{"formula": "Ba2 F8 La1 Na1", "sg": "I-4m2, No. 119", "xc": "r²SCAN", "electron mass (in the ab plane) [m_e]": 12}
{"formula": "LiTlSrF6", "sg": "P312", "xc": "r²SCAN", "electron mass (in the ab plane) [m_e]": 0.84, "electron mass (along c) [m_e]": 0.92}
{"formula": "CsHgAuS2", "sg": "Cmme", "xc": "r2SCAN+rVV10", "electron mass (along b) [m_e]": 0.31, "electron mass (along a) [m_e]": 0.54, "electron mass (along c) [m_e]": 1.6}
{"formula": "Bi2 Cu2 Hf1 O4 S2", "sg": "I4/mmm, No. 139", "xc": "r²SCAN", "electron mass (in the ab plane) [m_e]": 0.24, "electron mass (along c) [m_e]": 0.56}
{"formula": "As1 Ni3 O8 V1", "sg": "C2/m, No. 12", "xc": "r2SCAN+U", "electron mass (along a) [m_e]": 12, "electron mass (along b) [m_e]": 21}
{"formula": "Na3Sc2PuTe6", "sg": "C2/m", "xc": "r2SCAN+rVV10", "electron mass (at 5° from a) [m_e]": 6.8, "electron mass (along b) [m_e]": 11, "electron mass (at 5° from the normal to the ab plane) [m_e]": 48}
{"formula": "Ag1 F5 Rb1 Y1", "sg": "C2/c, No. 15", "xc": "r²SCAN", "electron mass (along b) [m_e]": 0.63, "electron mass (at 2° from [101]) [m_e]": 0.64, "electron mass (at 7° from [10−1]) [m_e]": 0.68}
{"formula": "Rb2CdZn2S4", "sg": "C2/m", "xc": "r2SCAN+rVV10", "electron mass (along b) [m_e]": 0.25, "electron mass (at 12° from [10−1]) [m_e]": 0.27, "electron mass (at 28° from [101]) [m_e]": 0.29}